Calculated properties

[PBEsol on HSE06 geometries] rutile (TiO2), H_i-H_i pair, charge +1, spin 1/2, about C1 symmetry, nucleus: Ti with 6 O at 1.87 to 2.03 Å, 2.87 Å from the atom with the most spin (remark: hardly checked against measurements for such a metal; this charge is never the stable one; the orbital term is left out, and may be large): axial ⁴⁷Ti hyperfine coupling b (A∥ = a + 2b) = -1.50 MHz
[PBEsol on HSE06 geometries] β-Si3N4 [P63/m], interstitial Ti, charge +1, spin 3/2, about S6 symmetry, nucleus: Ti with 6 N at 2.43 Å, part of the defect and with the most spin (remark: transition-metal guests' couplings missed their lab check; the orbital term is left out, and may be large): axial ⁴⁷Ti hyperfine coupling b (A∥ = a + 2b) = -1.78 MHz
[r2SCAN on HSE06 geometries] monoclinic HfO2 [P21/c], Ti on Hf's site next to a vacancy of O, charge +1, spin 1/2, on the O site with 3 Hf at a mean 2.08 Å, about C1 symmetry, nucleus: Ti with 6 O at 1.96 to 2.28 Å, part of the defect and with the most spin (remark: transition-metal guests' couplings missed their lab check; the orbital term is left out, and may be large; in a test radical the isotropic part was over 25% off the all-electron value): axial ⁴⁷Ti hyperfine coupling b (A∥ = a + 2b) = 13.8 MHz
[r2SCAN on HSE06 geometries] monoclinic ZrO2 [#14], point defect Ti_Zr, charge -2, spin 1, about C1 symmetry, nucleus: Ti with 7 O at 2.15 to 2.35 Å, part of the defect and with the most spin (remark: transition-metal guests' couplings missed their lab check; the orbital term is left out, and may be large; in a test radical the isotropic part was over 25% off the all-electron value): axial ⁴⁷Ti hyperfine coupling b (A∥ = a + 2b) = -2.74 MHz
[HSE] HfZrO4 [#7], point defect Ti_Hf, polar orthorhombic phase, Hf and Zr in alternate (001) planes, charge +1, spin 1/2, about C1 symmetry, nucleus: Ti with 7 O at 1.89 to 2.30 Å, part of the defect, 2.14 Å from the atom with the most spin (remark: transition-metal guests' couplings missed their lab check; a lower, rearranged state exists; the orbital term is left out, and may be large): axial ⁴⁷Ti hyperfine coupling b (A∥ = a + 2b) = -0.28 MHz
[r2SCAN on HSE06 geometries] 4H-SiC, point defect Ti_i, 4H polytype, charge +1, spin 3/2, about C3v symmetry, nucleus: Ti with 6 C at 2.12 to 2.34 Å and 6 Si at 2.22 to 2.47 Å, part of the defect and with the most spin (remark: transition-metal guests' couplings missed their lab check; the orbital term is left out, and may be large; in a test radical the isotropic part was over 25% off the all-electron value): axial ⁴⁷Ti hyperfine coupling b (A∥ = a + 2b) = -0.25 MHz
[HSE] wurtzite GaN [#186], point defect Ti_i, charge +2, spin 1, about C3v symmetry, nucleus: Ti with 6 N at 2.12 to 2.34 Å and 6 Ga at 2.34 to 2.65 Å, part of the defect and with the most spin (remark: transition-metal guests' couplings missed their lab check; the orbital term is left out, and may be large): axial ⁴⁷Ti hyperfine coupling b (A∥ = a + 2b) = 3.99 MHz